Simulation summary

compound  space group  functional  reciprocal of the direction-averaged inverse hole effective mass [m₀]
GaSc4InN6  P3m1, #156  TASK  0.557